Computed values

When a suspended (10-10)-oriented film, 1.9 nm in thickness, of osmium in P6_3/mmc, No. 194 (16 atomic layers, Os termination top and bottom, bulk-truncated d12 = 0.79 Å) is calculated with RPBE on rescaled r2SCAN geometries (remark: not checked against measurements), the excess energy over the bulk crystal (0 K) is 0.300 eV/atom and the excess energy per nominal surface area (0 K) is 3.19 J/m².

We ran DFT (PBEsol) on the band of the antisymmetric Si-H stretch of SiH2 bonded to two Si (one mode per cell) at the reacting site after the step Si2H6(g) → Si2H5* + H* (at an adatom and the nearest rest atom (bare Si and bare Si)) on clean Si(111)-2×2 with adatoms (1.5 nm² per periodic cell) (remark: not checked against measurements; the product may have lower forms; rough, from few k-points) and found that its infrared intensity (per cell, summed over both in-plane directions) is 120 km/mol.

We ran r2SCAN+rVV10 on r2SCAN geometries on an interstitial Ca atom in organosilicate glass (SiCOH) with 25% CH2 bridges (charge state q = +1, electron chemical potential at midgap, average over the cells' most stable sites) (remark: not checked against measurements; the glass is a bond-switching model) and found that its solution energy (against bulk Ca) is -0.22 eV and its solution energy (against a free Ca atom) is -2.45 eV.

When a vacuum-separated Hf0.5Zr0.5O2 (101) slab containing 3 cation planes and constructed from the nonpolar orthorhombic structure (space group Pbcn) (clean slab, Hf and Zr on alternating planes, indexed to a 4.9 × 5.7 × 5.2 Å bulk cell) is calculated with one-shot HSE06 on r2SCAN+rVV10 orbitals and geometries (remark: not checked against measurements; the film left that phase as it relaxed, and what it became depends on the search), the excess energy per surface area (mean of both faces, relative to the crystal) is 1.197 J/m² and the energy relative to the bulk monoclinic (P21/c) phase is 1101.3 meV per cation.